Simulation summary

Ru3Ir2NiAl2 (P4/mmm) / r2SCAN+rVV10 / computed band gap: 0.00 eV
NiCo2Ru (P-6m2, no. 187), (11-20) surface plane, thickness t = 5.1 Å / HSE06 hybrid DFT / computed band gap: 0.00 eV
SnLiBr3 (Cmc21, no. 36) / HSE12 / computed band gap: 3.82 eV
ordered Hg0.5Zn0.5S (Cm, no. 8), (010) surface plane, thickness t = 7.9 Å / HISS / computed band gap: 2.74 eV
RuCa2H6 (Fm-3m, no. 225), (111) surface plane, thickness t = 12.3 Å / DFT-LDA / computed band gap: 2.35 eV
Pt2ZrSe5Te (Cm, no. 8), 2D sheet, 1-layer-thick film / rVV10 / computed band gap: 0.64 eV
BeZn3TeS3 (R3m) / HSE06 hybrid DFT / computed band gap: 2.52 eV
BiAlTe3 (P21/m) / HISS+SOC / computed band gap: 0.22 eV
C2N2H5Cl (Cmc21, no. 36), 2D sheet, 2 layers thick / HISS / computed band gap: 6.45 eV
CoRh4 (C2/m, no. 12), (001) surface plane, thickness t = 5.6 Å / DFT (PBEsol) / computed band gap: 0.00 eV
YLaGeSe (R3m, no. 160) / DFT (PBEsol) / computed band gap: 0.00 eV
Mo2ZrSe6 (P-31c, no. 163) / HSE06 hybrid DFT / computed band gap: 0.00 eV